First-principles data

When TiSiC2 (No. 156) (in the unit cell of TaSiC2) is calculated with r²SCAN, the mean density of states in a window of roughly ±0.4 eV centred on E_F is 0.436 states/eV per atom. When ordered In0.5Al0.5Bi (No. 38) is calculated with r²SCAN, the average volume per atom is 28.4 Å3/atom. When K2Cr9O19 (No. 12) is calculated with PBE+U, the average volume per atom is 11.9 Å3/atom. When a sheet of CdBr2 (+1.5% biaxial strain in its plane) is calculated with HSE06, the computed lowest direct bandgap is 4.168 eV. We ran r²SCAN+D3(BJ) on VSe4 (C2/c) and found that its average volume per atom is 23.7 Å3/atom. When Sr2HfGeO6 (No. 225) is calculated with GGA-PBEsol, the compression modulus is 183 GPa. We ran PET-OMAD-S (machine-learned potential) on Cu2SeTe (P-6m2) (+0.8% uniaxial strain along [0001]) and found that its lowest optical phonon frequency at Γ (imaginary shown as negative) is 94.60 cm⁻¹. We ran PET-OMAD-S (machine-learned potential) on LiPdO6Cl (No. 149) and found that its C44 is 5.90 GPa and its polycrystalline Poisson's ratio ν (Hill average) is 0.335.